Computed values

| compound | space group | case | method | result |
|---|---|---|---|---|
| trigonal GeBi4Te7 | P-3m1 | +1.5% shear strain between [1-100] and [0001] | r²SCAN+rVV10 | E_strained − E_unstrained 0.558 meV per atom; τ_shear 0.362 GPa |
| Cu2InAlTeSe3 | P1 | - | DFT-r2SCAN | V/N 24.4 Å³/atom |